Relaxed structures from a DFT study of Ti on Al's site at the threading screw (c-type) dislocation in AlN (P63mc)

They can include metastable forms and reference structures, such as a clean host or a free molecule. Learned potentials proposed many of the starting structures, and made any amorphous part.

The defect in the dipole's cell (Al335N336Ti, charge -2, net moment 1 μB), relaxed in r2SCAN:
672
Lattice="17.0646 -18.8737 2.4891 20.2065 18.8737 -2.4891 0 0 9.9566" pbc="T T T"
N 26.642 11.69 -1.408
N 15.877 14.299 -1.374
N 17.39 11.655 -1.347
N 20.461 11.689 -1.206
N 23.552 11.694 -1.23
N 18.905 14.405 -1.094
Al 14.237 9.884 -1.043
N 21.999 14.404 -1.038
Al 26.669 9.885 -0.866
Al 15.809 7.219 -0.836
Al 17.359 9.878 -0.777
Al 15.805 12.538 -0.845
N 20.427 17.11 -0.77
Al 18.911 7.184 -0.656
Al 25.122 7.189 -0.748
Al 20.456 9.886 -0.657
Al 23.562 9.887 -0.688
Al 25.112 12.58 -0.666
Al 17.36 4.501 -0.567
Al 22.018 7.184 -0.628
Al 18.892 12.587 -0.627
Al 22.001 12.585 -0.568
Al 20.47 4.49 -0.479
Al 23.589 4.481 -0.537
Al 17.31 15.271 -0.503
Al 20.431 15.278 -0.374
N 34.369 1.818 -0.206
N 4.905 4.502 -0.098
Al 1.782 0.882 0.112
Al 4.883 0.881 0.105
N 7.974 4.604 0.099
Al 26.569 -0.955 0.216
Al 14.127 -0.918 0.197
Al 35.941 0.877 0.172
N 31.228 1.862 0.187
N 9.33 2.066 0.175
Al 7.93 0.927 0.26
Al 32.792 0.866 0.348
N 32.853 4.544 0.255
N 9.595 7.191 0.394
Al 15.776 -3.574 0.494
Al 25.093 -3.607 0.478
Al 6.444 3.592 0.489
N 11.153 9.87 0.522
N 11.067 -4.489 0.609
Al 29.647 -1.537 0.648
N 11.158 4.491 0.585
Al 11.064 1.5 0.671
N 29.727 4.527 0.697
N 12.712 7.191 0.748
Al 12.67 -3.519 0.828
Al 7.976 6.343 0.805
Al 26.604 -6.367 0.856
Al 28.077 -3.82 0.869
Al 9.444 3.765 0.884
N 28.192 7.205 0.887
N 14.265 9.883 0.858
N 31.453 -1.979 1.046
N 12.876 1.955 1.038
Al 31.331 3.564 0.958
N 26.635 9.884 1.033
N 15.833 12.567 1.046
N 7.974 -4.48 1.067
N 14.288 4.546 1.089
N 26.631 4.495 1.117
N 15.825 7.2 1.065
N 25.091 7.189 1.15
N 17.375 9.883 1.122
Al 11.133 -6.275 1.189
Al 29.743 -6.31 1.24
N 9.552 -1.737 1.234
N 28.199 1.772 1.195
Al 11.121 6.298 1.158
N 18.913 7.173 1.244
N 20.458 9.891 1.244
N 23.547 9.895 1.213
N 25.09 12.599 1.236
Al 9.573 -8.98 1.332
N 17.357 4.467 1.334
Al 29.785 6.293 1.297
N 22.005 7.179 1.274
Al 12.678 8.995 1.298
N 18.911 12.608 1.273
N 21.999 12.603 1.332
N 4.894 -4.473 1.358
N 20.457 4.466 1.423
N 23.557 4.469 1.367
Al 14.229 11.694 1.437
N 17.344 15.329 1.388
Al 9.56 -3.617 1.525
N 6.417 -1.773 1.541
N 25.099 1.764 1.539
Al 28.223 8.986 1.476
N 20.442 15.307 1.523
Al 8.013 -6.296 1.562
Al 31.342 -3.699 1.573
N 15.78 1.746 1.571
Al 28.227 3.611 1.55
Al 12.71 3.679 1.553
Al 14.243 6.342 1.564
Al 26.672 6.293 1.639
Al 15.793 9.005 1.605
N 3.334 -1.768 1.685
N 34.347 -1.746 1.681
N 18.894 1.764 1.658
N 22.005 1.763 1.659
Al 25.109 8.98 1.721
Al 17.344 11.683 1.735
Al 26.649 11.654 1.674
Al 15.735 14.396 1.698
Al 17.345 6.294 1.802
Al 18.901 8.983 1.792
Al 22.005 8.984 1.832
Al 23.55 11.683 1.848
Al 6.458 -3.608 1.928
Al 15.784 3.606 1.906
Al 25.132 3.592 1.94
Al 20.458 6.285 1.903
Al 23.567 6.283 1.853
Al 20.442 11.689 1.87
N 17.309 -0.93 1.984
N 20.427 -0.928 1.964
N 23.517 -0.94 1.979
Al 29.52 0.834 1.994
N 1.783 0.925 2.013
N 4.889 0.93 2.011
Al 18.858 14.398 1.981
Al 21.984 14.382 2.038
Al 3.342 -3.599 2.089
N 14.103 -0.974 2.118
N 26.525 -0.955 2.071
N 7.938 0.942 2.125
N 35.934 0.931 2.067
Al 18.9 3.597 2.063
Al 22.017 3.591 2.073
Al 7.866 -0.884 2.238
Al 10.658 -0.712 2.21
Al 14.149 0.947 2.182
Al 26.613 0.874 2.19
N 18.876 -3.612 2.251
N 21.986 -3.62 2.256
N 29.46 -0.898 2.306
Al 17.332 0.91 2.327
Al 23.567 0.9 2.325
N 32.753 0.941 2.252
Al 20.4 17.076 2.296
N 18.86 -14.377 2.351
N 20.43 -6.299 2.431
N 15.758 -3.614 2.389
N 25.094 -3.639 2.385
Al 32.635 -1.013 2.387
Al 1.768 -0.911 2.398
Al 4.872 -0.912 2.352
Al 35.899 -0.916 2.411
Al 20.454 0.906 2.351
N 10.97 1.003 2.434
N 6.465 3.618 2.395
N 15.742 -14.368 2.457
N 17.314 -11.684 2.531
N 20.421 -11.683 2.492
N 18.874 -8.989 2.524
N 21.978 -8.986 2.548
N 17.323 -6.295 2.493
N 23.542 -6.316 2.514
N 23.518 -11.657 2.604
N 15.771 -8.99 2.644
N 14.209 -11.657 2.716
N 25.096 -9.012 2.72
N 14.213 -6.328 2.699
N 12.64 -3.673 2.734
N 28.179 -3.725 2.717
Al 15.75 -1.764 2.726
Al 18.88 -1.781 2.654
Al 21.984 -1.787 2.658
Al 3.332 1.778 2.693
N 9.55 3.693 2.744
N 8.021 6.32 2.705
N 26.642 -6.348 2.755
Al 25.055 -1.797 2.757
Al 34.361 1.743 2.844
Al 6.421 1.783 2.786
Al 17.305 -15.3 2.903
Al 20.409 -15.299 2.871
N 12.648 -8.976 2.902
Al 20.436 -4.48 2.9
Al 28.085 -1.86 2.934
N 31.298 3.702 2.851
Al 18.87 -12.601 3.047
N 11.087 -11.657 3.019
Al 17.335 -4.475 2.965
Al 23.539 -4.492 2.97
Al 4.897 4.481 2.978
Al 14.204 -15.303 3.088
Al 21.964 -12.592 3.086
Al 20.426 -9.89 3.11
Al 18.885 -7.184 3.07
Al 21.979 -7.182 3.086
N 11.086 -6.29 3.091
N 29.769 -6.313 3.136
Al 9.488 1.85 3.055
N 11.161 6.271 3.06
Al 15.77 -12.597 3.159
Al 17.333 -9.897 3.156
Al 23.513 -9.877 3.217
N 9.537 -8.976 3.231
Al 15.795 -7.197 3.201
Al 14.247 -4.529 3.181
Al 26.62 -4.53 3.235
Al 7.971 4.519 3.23
N 29.743 6.315 3.198
N 12.715 8.965 3.199
Al 14.234 -9.879 3.343
Al 25.073 -7.207 3.256
Al 12.727 -1.949 3.315
Al 32.893 4.543 3.305
N 14.273 11.67 3.337
Al 12.678 -12.569 3.411
N 9.42 -3.72 3.393
N 31.347 -3.667 3.398
Al 31.404 1.965 3.437
N 28.13 3.675 3.439
N 28.195 8.998 3.376
Al 26.635 -9.885 3.46
Al 12.682 -7.19 3.489
N 7.955 -6.323 3.463
N 12.678 3.525 3.452
N 14.257 6.268 3.458
N 26.629 6.311 3.541
Al 9.567 7.19 3.464
N 15.816 8.971 3.503
Al 11.126 -9.884 3.641
Al 28.191 -7.196 3.554
N 25.089 8.988 3.622
Al 11.131 9.891 3.601
N 17.378 11.672 3.63
N 26.635 11.675 3.575
N 15.85 14.383 3.595
Al 11.101 -4.504 3.676
Al 29.761 -4.478 3.696
Al 11.077 4.495 3.682
N 17.358 6.264 3.701
N 18.915 8.968 3.691
N 22.004 8.978 3.733
N 23.55 11.696 3.749
Al 9.567 -7.2 3.849
N 6.421 -3.574 3.837
N 10.958 -1.372 3.802
N 29.716 1.213 3.767
N 15.798 3.561 3.797
N 25.096 3.565 3.848
Al 29.769 4.513 3.774
N 20.457 6.266 3.803
N 23.548 6.27 3.755
Al 12.669 7.191 3.836
N 20.46 11.688 3.772
Al 14.233 9.892 3.934
N 18.912 14.399 3.883
N 22.006 14.404 3.94
N 3.331 -3.571 3.989
N 18.9 3.569 3.961
N 22.001 3.566 3.973
Al 28.223 7.202 3.959
N 7.891 -0.869 4.083
N 26.601 0.846 4.054
N 14.143 0.868 4.097
Al 14.21 4.49 4.143
Al 15.786 7.192 4.141
Al 26.663 9.877 4.116
Al 15.794 12.586 4.101
Al 7.96 -4.591 4.183
Al 9.279 -2.051 4.216
N 17.325 0.877 4.22
N 23.549 0.869 4.226
Al 28.057 1.958 4.21
Al 26.655 4.545 4.223
Al 25.109 7.2 4.231
Al 17.346 9.883 4.195
N 20.461 17.111 4.2
N 1.771 -0.878 4.296
N 4.865 -0.878 4.251
N 35.917 -0.866 4.3
N 32.708 -0.769 4.298
N 20.446 0.877 4.25
Al 12.49 1.774 4.259
Al 18.898 7.184 4.319
Al 20.451 9.885 4.32
Al 23.557 9.891 4.29
Al 18.893 12.584 4.35
Al 25.112 12.582 4.312
Al 4.889 -4.501 4.436
Al 17.33 4.492 4.408
Al 23.569 4.487 4.445
Al 22.009 7.186 4.351
Al 22.001 12.586 4.41
Al 20.455 4.489 4.499
Al 17.338 15.284 4.454
N 15.816 -1.82 4.621
N 18.904 -1.81 4.553
N 22.017 -1.815 4.559
Ti 30.473 -1.013 4.576
N 3.361 1.806 4.593
Al 15.727 1.804 4.593
Al 20.443 15.278 4.597
Al 6.416 -1.809 4.677
N 25.152 -1.823 4.66
Al 34.265 -1.755 4.698
N 6.502 1.804 4.687
Al 18.886 1.804 4.727
Al 22.013 1.798 4.737
Al 25.129 1.785 4.653
N 34.413 1.844 4.744
N 17.304 -15.263 4.803
N 20.417 -15.265 4.772
N 20.448 -4.501 4.801
N 28.324 -1.882 4.796
Al 3.322 -1.807 4.768
N 18.873 -12.581 4.948
N 17.338 -4.503 4.864
N 23.569 -4.511 4.873
N 9.683 1.85 4.912
N 4.928 4.492 4.88
N 14.187 -15.262 4.983
N 21.981 -12.575 4.987
N 20.434 -9.887 5.011
N 18.887 -7.195 4.971
N 21.996 -7.193 4.988
Al 20.464 -0.886 5.042
N 15.759 -12.574 5.059
N 17.329 -9.894 5.056
N 23.541 -9.883 5.116
N 15.792 -7.219 5.1
N 14.272 -4.605 5.077
N 26.693 -4.529 5.127
N 12.918 -2.065 5.146
Al 17.363 -0.881 5.056
Al 23.585 -0.889 5.065
Al 26.788 -0.935 5.139
Al 1.792 0.882 5.09
Al 4.915 0.879 5.093
Al 35.952 0.883 5.145
N 8.05 4.507 5.12
Al 17.283 -17.099 5.21
N 14.214 -9.865 5.242
N 25.11 -7.213 5.153
Al 14.317 -0.924 5.224
Al 8.112 0.921 5.189
N 32.899 4.636 5.201
N 12.657 -12.524 5.302
Al 18.902 -3.577 5.33
Al 22.009 -3.582 5.332
N 31.509 2.128 5.274
Al 18.86 -14.4 5.428
N 26.669 -9.898 5.359
N 12.652 -7.192 5.391
Al 32.884 0.93 5.362
N 9.608 7.181 5.362
Al 15.757 -14.402 5.535
N 11.095 -9.872 5.54
N 28.24 -7.212 5.452
Al 20.443 -6.277 5.51
Al 15.802 -3.591 5.456
Al 25.12 -3.588 5.471
Al 6.468 3.576 5.483
N 11.157 9.863 5.5
Al 17.328 -11.698 5.609
Al 20.422 -11.691 5.57
Al 18.885 -8.986 5.601
Al 21.979 -8.979 5.628
Al 17.348 -6.282 5.568
Al 23.547 -6.283 5.597
N 11.091 -4.49 5.575
N 29.833 -4.49 5.606
N 11.178 4.491 5.575
Al 23.511 -11.675 5.691
Al 15.8 -8.996 5.724
N 9.539 -7.188 5.75
Al 11.187 -1.493 5.65
N 29.73 4.55 5.676
N 12.709 7.178 5.733
Al 14.237 -11.667 5.791
Al 25.086 -8.991 5.798
Al 14.273 -6.339 5.792
Al 26.652 -6.295 5.825
Al 28.234 -3.528 5.786
Al 29.849 1.323 5.824
Al 9.576 3.525 5.804
Al 8.016 6.288 5.776
N 14.267 9.868 5.834
Al 12.804 -3.761 5.863
N 28.186 7.226 5.859
Al 12.682 -8.985 5.979
N 9.374 -1.952 6.027
N 28.049 1.935 6.032
Al 31.415 3.775 6.004
N 14.276 4.481 6.025
N 15.819 7.179 6.037
N 26.643 9.909 6.015
N 15.855 12.526 6.001
Al 11.127 -11.671 6.103
N 7.964 -4.544 6.087
N 26.627 4.542 6.124
Al 11.118 6.28 6.149
N 25.088 7.208 6.131
N 17.378 9.864 6.094
Al 11.131 -6.292 6.155
Al 29.753 -6.263 6.209
N 12.695 1.741 6.193
N 18.915 7.169 6.22
N 20.462 9.887 6.222
N 23.549 9.903 6.191
N 25.102 12.61 6.211
Al 9.575 -8.986 6.307
N 4.896 -4.468 6.336
N 17.358 4.47 6.311
N 23.561 4.466 6.346
Al 29.777 6.323 6.271
N 22.008 7.179 6.253
Al 12.681 8.983 6.276
N 18.921 12.594 6.253
N 22.008 12.602 6.31
N 20.462 4.465 6.401
Al 14.243 11.67 6.41
N 17.385 15.304 6.362
Al 9.54 -3.672 6.546
Al 31.353 -3.549 6.521
N 31.453 -1.705 6.514
N 15.828 1.773 6.497
Al 12.688 3.622 6.484
Al 14.238 6.299 6.518
Al 28.227 9.004 6.456
N 20.466 15.303 6.497
Al 8.008 -6.336 6.564
N 34.471 -1.755 6.595
N 6.47 -1.745 6.573
N 25.137 1.736 6.555
N 18.912 1.766 6.629
N 22.021 1.76 6.64
Al 28.216 3.653 6.587
Al 26.668 6.325 6.633
Al 15.793 8.987 6.578
N 3.357 -1.764 6.67
Al 25.113 8.997 6.702
Al 17.361 11.653 6.711
Al 26.672 11.689 6.653
Al 15.844 14.281 6.703
Al 17.346 6.292 6.78
Al 23.571 6.284 6.831
Al 18.906 8.975 6.769
Al 22.011 8.984 6.81
Al 20.453 11.682 6.85
Al 23.562 11.689 6.826
Al 6.466 -3.603 6.907
N 20.461 -0.928 6.942
Al 15.79 3.61 6.883
Al 25.143 3.586 6.917
Al 20.461 6.284 6.881
N 17.357 -0.93 6.961
N 23.581 -0.94 6.96
N 1.807 0.927 6.991
N 4.932 0.931 6.989
Al 18.906 3.598 7.037
Al 18.895 14.379 6.961
Al 22.005 14.38 7.017
N 17.305 -17.061 7.11
Al 3.35 -3.597 7.07
N 26.789 -1.007 7.061
N 14.312 -0.938 7.088
N 35.965 0.937 7.052
N 8.14 0.975 7.11
Al 22.024 3.59 7.053
N 18.894 -3.611 7.23
N 22.005 -3.62 7.232
Al 8.101 -0.945 7.177
Al 30.229 -0.54 7.235
Al 11.574 0.732 7.171
Al 14.373 0.889 7.196
Al 26.77 0.907 7.162
N 32.88 0.98 7.236
N 18.871 -14.378 7.329
Al 4.916 -0.91 7.332
Al 32.987 -0.877 7.298
Al 17.37 0.912 7.301
Al 20.472 0.906 7.329
Al 23.594 0.9 7.31
Al 20.453 17.066 7.286
N 15.758 -14.357 7.434
N 20.44 -6.301 7.409
N 15.782 -3.616 7.361
N 25.122 -3.639 7.365
N 11.287 -0.984 7.401
Al 1.797 -0.91 7.375
Al 35.972 -0.911 7.388
N 6.486 3.613 7.379
N 17.323 -11.68 7.509
N 20.432 -11.687 7.471
N 18.881 -8.99 7.502
N 21.988 -8.994 7.528
N 17.333 -6.297 7.469
N 23.552 -6.313 7.496
N 23.542 -11.687 7.587
N 15.78 -8.98 7.624
Al 18.91 -1.781 7.635
Al 22.021 -1.787 7.632
N 14.227 -11.627 7.69
N 25.103 -9.017 7.695
N 26.661 -6.357 7.713
N 14.229 -6.314 7.692
N 12.699 -3.686 7.722
N 28.239 -3.702 7.695
Al 15.825 -1.78 7.746
Al 25.152 -1.784 7.691
Al 3.358 1.778 7.667
Al 6.491 1.765 7.721
N 9.604 3.675 7.71
N 8.033 6.326 7.668
Al 20.422 -15.301 7.848
N 29.787 1.181 7.795
N 9.599 8.968 7.848
Al 17.313 -15.297 7.88
N 12.652 -8.964 7.879
Al 17.35 -4.48 7.94
Al 20.45 -4.48 7.879
Al 34.416 1.791 7.851
N 31.342 3.74 7.876
Al 18.877 -12.6 8.026
N 11.092 -11.638 8.004
Al 18.892 -7.185 8.048
Al 23.555 -4.486 7.953
Al 12.759 -1.84 8.024
Al 4.908 4.473 7.958
Al 14.211 -15.277 8.05
Al 15.778 -12.586 8.134
Al 21.976 -12.601 8.067
Al 17.339 -9.893 8.135
Al 20.432 -9.893 8.089
Al 21.988 -7.185 8.065
N 11.091 -6.264 8.056
N 29.785 -6.331 8.108
N 11.164 6.289 8.051
Al 23.526 -9.894 8.192
N 9.54 -8.954 8.209
Al 15.806 -7.191 8.188
Al 25.085 -7.21 8.224
Al 14.276 -4.512 8.207
Al 26.645 -4.543 8.168
Al 7.998 4.53 8.159
N 29.742 6.319 8.169
N 12.717 8.97 8.176
Al 14.243 -9.86 8.323
Al 28.189 -1.968 8.269
Al 31.356 1.907 8.263
Al 9.512 1.953 8.298
Al 32.925 4.548 8.323
N 14.276 11.655 8.312
Al 12.707 -12.515 8.395
Al 26.638 -9.897 8.435
N 31.448 -3.759 8.411
N 9.571 -3.517 8.445
N 12.828 3.721 8.354
N 14.297 6.321 8.419
Al 9.567 7.188 8.447
N 28.196 8.997 8.356
Al 12.686 -7.178 8.462
Al 28.196 -7.205 8.529
N 7.995 -6.264 8.459
N 28.207 3.578 8.484
N 26.648 6.289 8.529
N 15.83 8.983 8.479
Al 11.127 -9.865 8.622
Al 11.146 4.505 8.641
N 25.097 8.985 8.601
Al 11.126 9.874 8.58
Al 11.174 -4.485 8.672
Al 29.786 -4.53 8.662
N 17.372 6.271 8.683
N 23.557 6.266 8.731
N 18.924 8.965 8.67
N 22.009 8.977 8.711
Al 9.584 -7.178 8.84
N 6.453 -3.559 8.798
N 29.874 -1.332 8.793
N 11.284 1.38 8.774
N 15.828 3.574 8.793
N 25.114 3.557 8.812
Al 29.801 4.522 8.762
N 20.467 6.265 8.781
Al 12.685 7.201 8.803
N 18.92 3.569 8.938
Al 28.23 7.199 8.946
N 3.354 -3.57 8.968
N 14.35 0.871 9.043
N 22.016 3.566 8.952
Al 8.04 -4.483 9.141
N 8.106 -0.865 9.094
N 26.752 0.839 9.072
Al 14.289 4.592 9.141
Al 31.554 -2.035 9.16
N 4.924 -0.876 9.226
N 32.977 -0.845 9.154
N 17.378 0.878 9.2
N 20.469 0.877 9.229
N 23.584 0.869 9.205
Al 28.464 1.75 9.164
Al 12.964 2.054 9.181
Al 26.697 4.489 9.184
Al 9.757 -1.771 9.261
N 1.807 -0.879 9.275
N 35.986 -0.878 9.291
Al 4.92 -4.49 9.411
N 18.872 -1.809 9.535
N 21.98 -1.819 9.529
Al 6.521 -1.801 9.593
N 15.737 -1.804 9.648
N 25.053 -1.847 9.581
N 3.34 1.808 9.566
N 6.429 1.821 9.617
Al 15.828 1.81 9.631
Al 25.202 1.783 9.591
N 20.429 -15.265 9.748
Al 3.365 -1.806 9.74
Al 34.413 -1.805 9.738
Al 18.92 1.806 9.713
Al 22.039 1.798 9.713
N 17.317 -15.258 9.781
N 17.312 -4.494 9.843
N 20.43 -4.501 9.779
N 18.875 -12.577 9.926
N 18.875 -7.19 9.95
N 23.539 -4.521 9.852
N 12.555 -1.849 9.881
N 14.208 -15.237 9.955
N 15.764 -12.562 10.035
N 21.984 -12.583 9.966
N 17.322 -9.883 10.035
N 20.429 -9.888 9.989
N 21.983 -7.198 9.964
Al 17.324 -0.878 10.045
Al 20.44 -0.887 10.019
Al 23.535 -0.894 10.031
N 23.532 -9.895 10.089
N 25.08 -7.252 10.124
N 15.767 -7.188 10.085
N 26.591 -4.659 10.06
N 14.192 -4.506 10.098
N 27.917 -2.149 10.093
Al 17.308 -17.092 10.189
N 14.212 -9.856 10.222
N 12.669 -12.519 10.294
Al 18.884 -3.576 10.308
Al 21.99 -3.584 10.311
Al 18.87 -14.397 10.406
N 12.638 -7.181 10.36
N 28.221 -7.235 10.433
Al 15.773 -14.386 10.51
Al 20.424 -11.692 10.548
N 11.094 -9.865 10.519
Al 20.433 -6.277 10.487
N 29.775 -4.554 10.55
Al 17.33 -11.689 10.587
Al 18.882 -8.982 10.58
Al 21.974 -8.982 10.604
Al 17.336 -6.273 10.551
Al 23.533 -6.293 10.569
Al 23.514 -11.682 10.661
Al 15.79 -8.977 10.704
N 9.542 -7.179 10.737
Al 14.244 -11.657 10.776
Al 25.071 -9.014 10.776
Al 14.232 -6.285 10.764
Al 12.68 -8.973 10.958
Al 11.129 -11.666 11.078
N 17.292 -17.062 12.09
